Simulation summary

1. ScTeCl, freestanding sheet: DFT (r2SCAN) (remark: doubtful) lattice constant b 6.207 Å
2. GaAl₂BAs₄ (space group Cm, monoclinic), at 3 GPa: DFT (PBE) lattice constant b 3.750 Å, cell parameter along the c axis 6.425 Å, density ρ 4.435 g cm⁻³, ⟨dNN⟩ 2.297 Å, minimum distance from Ga to its nearest neighbors 2.383 Å, longest Ga–neighbour distance in the first coordination sphere 2.469 Å